rhombohedral Ba2ZnTeO6 [R-3m, No. 166] | r2SCAN, averaged at 300 K | average hole effective mass 2.34 mₑ
monoclinic CaY2Te2Br4 [C2/m, No. 12] | r2SCAN+rVV10, averaged at 300 K | average hole effective mass 0.75 mₑ
monoclinic indium telluride chloride (InTeCl) [C2/m, No. 12] | r2SCAN+rVV10, averaged at 300 K | average hole effective mass 1.15 mₑ
monoclinic HfSe2S [P21/m, No. 11] | r2SCAN+D4, averaged at 300 K | average hole effective mass 1.08 mₑ
rhombohedral sodium aluminum sulfide (NaAlS2) [R-3m, No. 166] | r2SCAN, averaged at 300 K | average hole effective mass 1.18 mₑ
monoclinic indium aluminum sulfide (InAlS2) [C2/c, No. 15] | r2SCAN, averaged at 300 K | average hole effective mass 0.50 mₑ
trigonal AgAlSeS [P3m1, No. 156] | r2SCAN, averaged at 300 K | average hole effective mass 1.45 mₑ
tetragonal barium bismuth oxide (Ba4Bi2O) [I4mm, No. 107] | r2SCAN+rVV10, averaged at 300 K | average hole effective mass 0.32 mₑ
wolframite-type MgWO4 [P2/c] | r2SCAN, averaged at 300 K | average hole effective mass 3.44 mₑ
monoclinic mercury cadmium oxide (HgCdO2) [C2/m, No. 12] | r2SCAN+D4, averaged at 300 K | average hole effective mass 1.31 mₑ
cubic lithium vanadium selenide (Li3VSe4) [P-43m, No. 215] | r2SCAN, averaged at 300 K | average hole effective mass 1.639 mₑ
trigonal AlSiTe3 [P-31m, No. 162] | r2SCAN, averaged at 300 K | average hole effective mass 0.56 mₑ
hexagonal sodium niobium selenide (NaNbSe2) [P63/mmc, No. 194] | r2SCAN, averaged at 300 K | average hole effective mass 0.76 mₑ
orthorhombic lanthanum orthoantimonate (LaSbO4) [Cmc21, No. 36] | a calculation of effective masses (r2SCAN on HSE06's structure, without spin-orbit coupling) | average hole effective mass 3.14 mₑ | electron density-of-states effective mass 0.65 mₑ | electron effective mass in the lightest direction 0.44 mₑ | electron effective mass in the heaviest direction 1.49 mₑ | CB to CB+1 separation ΔE at the CBM k-point 1.76 eV | density of states effective mass of holes m_dh 9.59 mₑ
monoclinic Sc4N2S3 [C2/m, No. 12] | r2SCAN+rVV10, averaged at 300 K | average hole effective mass 0.71 mₑ
rhombohedral thallium lead molybdenum oxide (Tl2PbMo2O8) [R-3m, No. 166] | r2SCAN, averaged at 300 K | average hole effective mass 2.23 mₑ
triclinic MoTeBr [P-1, No. 2] | a calculation of effective masses (r2SCAN on HSE06+D3's structure, without spin-orbit coupling) | average hole effective mass 1.61 mₑ | electron density-of-states effective mass 1.66 mₑ | electron effective mass in the lightest direction 0.61 mₑ | electron effective mass in the heaviest direction 3.01 mₑ | CB to CB+1 separation ΔE at the CBM k-point 0.45 eV | density of states effective mass of holes m_dh 2.35 mₑ
orthorhombic In2AsSeBr [Pmn21, No. 31] | a calculation of effective masses (r2SCAN on HSE06's structure, without spin-orbit coupling) | average hole effective mass 0.37 mₑ | electron density-of-states effective mass 0.22 mₑ | electron effective mass in the lightest direction 0.13 mₑ | electron effective mass in the heaviest direction 0.42 mₑ | CB to CB+1 separation ΔE at the CBM k-point 1.21 eV | density of states effective mass of holes m_dh 1.03 mₑ
orthorhombic barium phosphide (Ba3P4) [Fdd2, No. 43] | r2SCAN+rVV10, averaged at 300 K | average hole effective mass 0.96 mₑ
orthorhombic zinc gallium selenide (ZnGa2Se4) [Pmm2, No. 25] | r2SCAN, averaged at 300 K | average hole effective mass 0.77 mₑ
Zn2GaSbO6 [R3] | a calculation of effective masses (r2SCAN on HSE06's structure, without spin-orbit coupling) | average hole effective mass 3.35 mₑ | electron density-of-states effective mass 0.25 mₑ | electron effective mass in the lightest direction 0.25 mₑ | electron effective mass in the heaviest direction 0.25 mₑ | CB to CB+1 separation ΔE at the CBM k-point 4.38 eV | density of states effective mass of holes m_dh 7.10 mₑ
hexagonal lithium strontium copper arsenide (LiSr2CuAs2) [P-6m2, No. 187] | r2SCAN+rVV10, averaged at 300 K | average hole effective mass 0.291 mₑ
trigonal Cd2SeCl2 [P3m1, No. 156] | r2SCAN+rVV10, averaged at 300 K | average hole effective mass 1.53 mₑ
rhombohedral potassium manganese arsenide (KMn4As3) [R-3m, No. 166] | r2SCAN+rVV10, averaged at 300 K | average hole effective mass 0.65 mₑ